Calculated properties

r2SCAN molecular dynamics gives one impact of a neutral 25 eV Xe atom on Si(100)-(2×1) surface with all dimers doubly occupied by F (one per dimer atom) (polar angle 0°, aim 0.1 Å from highest Si, trajectory clearing F at 1.5 Å above the top by 0.59 Å and Si at the top by 0.10 Å, T_slab = 0 K, depth origin at the host's highest atom, positive downward) (remark: one trajectory, not a mean) a potential energy change at 482.3 fs of 11.96 eV and a potential energy change at 524.3 fs of 11.87 eV.
r2SCAN molecular dynamics predicts that the recoil ejection of Br from the surface of initially bare amorphous HfO2, then modified (O replaced by 2 Br: 0.8 per nm²) (kick along the outward normal to the Br atom, which has 2 Br-Hf bonds to the surface and lies 0.40 Å below the highest atom, 1.19 nm² cell at 0 K, one trajectory after a recoil of 6.696 eV) (remark: the fragment may still share charge with the slab where its flight was stopped; a learned potential made the glass) has a potential energy change at 116.64 fs of 4.37 eV and a potential energy change at 140.64 fs of 4.64 eV.
r2SCAN molecular dynamics gives the recoil ejection of S from the surface of bare zinc-blende ZnS(110) (10.14 eV primary knock-on atom S, 2.05 Å deeper than the outermost atom, 4 S–Zn bonds to the slab, directed along the normal toward vacuum, 1.22 nm² cell, 0 K, one simulation) a potential energy change at 7.01 fs of 1.05 eV, a potential energy change at 14.68 fs of 2.64 eV, a potential energy change at 23.01 fs of 3.07 eV, a potential energy change at 32.09 fs of 4.64 eV, a potential energy change at 43.26 fs of 6.40 eV and a potential energy change at 56.77 fs of 7.20 eV.
r2SCAN molecular dynamics gives one impact of a neutral 50 eV Ar atom on Cl-covered Si0.5Ge0.5(100)(2×1) (two Cl per dimer, one on each atom) (0° incidence, targeted 0.1 Å from the highest atom, which is Cl, passing 0.10 Å from Cl 2.0 Å over the top and 0.75 Å from Ge level with the top, 0 K slab, z positive into the surface from the host's highest atom) (remark: one trajectory, not a mean) a potential energy change at 603 fs of 19.86 eV.
r2SCAN molecular dynamics predicts that one impact of a neutral 50 eV Ar atom on β-Si3N4(0001) surface with 6.0 NH2/nm² and 6.0 NH/nm² (incident along the normal, on a line that passes 1.55 Å from H 0.1 Å above the top and 0.40 Å from H 0.8 Å below the top, slab at 0 K, depths below the host's highest atom, negative above it) (remark: one trajectory, not a mean) has a potential energy change at 23.1 fs of 18.49 eV, a potential energy change at 30.2 fs of 20.32 eV, a potential energy change at 65.7 fs of 35.20 eV, a potential energy change at 105.5 fs of 23.57 eV, a potential energy change at 146.9 fs of 13.17 eV and a potential energy change at 171.7 fs of 17.12 eV.
r2SCAN molecular dynamics gives the recoil ejection of Cl from the surface of initially bare cubic TaN(100), then modified (N replaced by 3 Cl: 1.3 per nm²) (single recoil event of 4.697 eV, outermost Cl knocked outward at 0° to the surface normal, 1 Cl-Ta bond to the substrate, 0.77 nm² supercell at 0 K) (remark: the fragment may still share charge with the slab where its flight was stopped) a potential energy change at 10.39 fs of 0.82 eV, a potential energy change at 23.03 fs of 1.96 eV, a potential energy change at 38.27 fs of 2.80 eV, a potential energy change at 55.11 fs of 3.29 eV and a potential energy change at 71.95 fs of 3.47 eV.
r2SCAN molecular dynamics gives the recoil ejection of HCl from the surface of initially bare α-quartz SiO2(0001), closed by siloxane bridges, then modified (added HCl: 7.0 per nm²) (kick along the outward normal to the group HCl as a whole, which has no covalent bonds to the surface and whose Cl is outermost, 1.44 nm² cell at 0 K, one trajectory after a recoil of 0.1972 eV) (remark: may be off, as the trajectory didn't conserve energy well) a potential energy change at 49.3 fs of 0.00 eV, a potential energy change at 100.3 fs of 0.02 eV, a potential energy change at 157.3 fs of 0.04 eV, a potential energy change at 226.3 fs of 0.05 eV, a potential energy change at 314.8 fs of 0.05 eV and a potential energy change at 403.3 fs of 0.05 eV.
r2SCAN molecular dynamics predicts that the recoil ejection of S from the surface of initially bare Cu(110), then modified (added S: 16.7 per nm²) (kick along the outward normal to the S atom, which has 4 S-Cu bonds to the surface and is outermost, 0.72 nm² cell at 0 K, one trajectory after a recoil of 5.734 eV) has a potential energy change at 9.11 fs of 0.66 eV, a potential energy change at 19.53 fs of 2.08 eV, a potential energy change at 32.38 fs of 3.35 eV, a potential energy change at 45.71 fs of 4.03 eV, a potential energy change at 66.15 fs of 4.63 eV and a potential energy change at 91.38 fs of 4.94 eV.
r2SCAN molecular dynamics predicts that the recoil ejection of Zn from the surface of reconstructed amorphous InGaZnO4 with OH, then OH replaced by Cl at 3.4 per nm² (Zn kicked along the outward surface normal with 14.59 eV, bonded by 3 Zn-O and 1 Zn-Cl bonds, 1.79 Å beneath the topmost atom, 1.16 nm² supercell, T = 0 K, single trajectory) (remark: a learned potential made the glass) has a potential energy change at 192.41 fs of 10.77 eV.
r2SCAN molecular dynamics gives the recoil ejection of WH from the surface of initially bare W(110), then modified (added H: 4.7 per nm²) (kick along the outward normal to the group WH as a whole with ligands that it shared with its neighbours, which has 10 W-W, 1 W-H and 2 H-W bonds to the surface and whose W lies 1.11 Å below the highest atom, 0.85 nm² cell at 0 K, one trajectory after a recoil of 11.4 eV) a potential energy change at 164.76 fs of 9.95 eV, a potential energy change at 217.18 fs of 10.10 eV and a potential energy change at 277.25 fs of 10.21 eV.
r2SCAN molecular dynamics predicts that one impact of a neutral 50 eV Ar atom on bare TiN(100) slab (normal impact, line of incidence missing the top N by 0.63 Å and the Ti 0.2 Å below the top by 1.49 Å, substrate at 0 K, z measured downward from the highest host atom, z < 0 above) (remark: one trajectory, not a mean) has a potential energy change at 0.8 fs of -0.03 eV, a potential energy change at 5 fs of -0.01 eV, a potential energy change at 9.2 fs of 0.42 eV, a potential energy change at 13.4 fs of 3.23 eV, a potential energy change at 17.9 fs of 11.68 eV and a potential energy change at 23.3 fs of 21.11 eV.
r2SCAN molecular dynamics predicts that one impact of a neutral 35 eV Ar atom on monolayer WSe2 (normal impact, line of incidence missing the top Se by 0.51 Å and the W 1.7 Å below the top by 1.48 Å, substrate at 0 K, z measured downward from the highest host atom, z < 0 above) (remark: one trajectory, not a mean) has a potential energy change at 45.1 fs of 18.18 eV, a potential energy change at 55.9 fs of 12.82 eV, a potential energy change at 66.1 fs of 10.36 eV, a potential energy change at 75.8 fs of 10.65 eV, a potential energy change at 85.5 fs of 11.71 eV and a potential energy change at 126.8 fs of 18.19 eV.
r2SCAN molecular dynamics predicts that the recoil ejection of Ni from the surface of bare (110) face of Ni (5.728 eV of kinetic energy imparted along the outward normal to the outermost Ni, bound to the surface by 7 Ni–Ni bonds, 0.68 nm² supercell at 0 K, one MD run) has a potential energy change at 13.68 fs of 0.79 eV, a potential energy change at 25.4 fs of 1.76 eV, a potential energy change at 41.56 fs of 2.79 eV, a potential energy change at 60.96 fs of 3.63 eV, a potential energy change at 80.51 fs of 4.23 eV and a potential energy change at 109.64 fs of 4.80 eV.
r2SCAN molecular dynamics gives the recoil ejection of Al(OH) from the surface of amorphous Al2O3 bearing OH, in a rearranged configuration (Al(OH) with 3 Al-O bonds to the surface given 17.14 eV of translational energy straight out along the normal, its Al starting 1.63 Å under the highest atom, single run in a 1.11 nm² cell at 0 K) (remark: a learned potential made the glass) a potential energy change at 83.8 fs of 11.77 eV.
r2SCAN molecular dynamics gives the recoil ejection of C from the surface of 4H-SiC(0001):H, one H per outermost Si atom (25° off-normal (outward) kick at a random open azimuth to the C with 4 C-Si bonds to the surface, height 2.10 Å below the highest atom, 19.69 eV, one trajectory, 0.98 nm² cell, 0 K) a potential energy change at 3.64 fs of 3.30 eV, a potential energy change at 7.17 fs of 6.39 eV, a potential energy change at 10.47 fs of 7.91 eV, a potential energy change at 14.91 fs of 9.70 eV, a potential energy change at 20.56 fs of 11.91 eV and a potential energy change at 26.66 fs of 14.16 eV.
r2SCAN molecular dynamics gives one impact of a neutral 50 eV Ar atom on bare MgO(100) (incident along the normal, on a line that passes 1.09 Å from O at the top and 1.11 Å from Mg at the top, slab at 0 K, depths below the host's highest atom, negative above it) (remark: the total energy wasn't well conserved; one trajectory, not a mean) a potential energy change at 274.3 fs of 17.69 eV and a potential energy change at 358.3 fs of 12.94 eV.
r2SCAN molecular dynamics gives the recoil ejection of O from the surface of bixbyite Y2O3(111) fluorinated with 3.1 bridging F per nm² (10.79 eV primary knock-on atom O, 0.55 Å deeper than the outermost atom, 3 O–Y bonds to the slab, directed along the normal toward vacuum, 1.94 nm² cell, 0 K, one simulation) a potential energy change at 4.78 fs of 0.84 eV, a potential energy change at 9.93 fs of 2.96 eV, a potential energy change at 14.83 fs of 4.96 eV, a potential energy change at 21.88 fs of 6.65 eV, a potential energy change at 30.25 fs of 7.60 eV and a potential energy change at 38.07 fs of 8.11 eV.
r2SCAN molecular dynamics predicts that one impact of a neutral 25 eV Kr atom on Mo(110), with half a layer of O in threefold hollows (2×1) (incident along the normal, aimed at a point 0.1 Å from the highest Mo atom, on a line that passes 1.77 Å from O 1.1 Å above the top and 1.78 Å from O 1.1 Å above the top, slab at 0 K, depths below the host's highest atom, negative above it) (remark: one trajectory, not a mean) has a potential energy change at 63.2 fs of 10.83 eV, a potential energy change at 87.2 fs of 11.46 eV, a potential energy change at 111.2 fs of 14.28 eV, a potential energy change at 135.2 fs of 16.44 eV, a potential energy change at 183.2 fs of 13.93 eV and a potential energy change at 207.2 fs of 9.99 eV.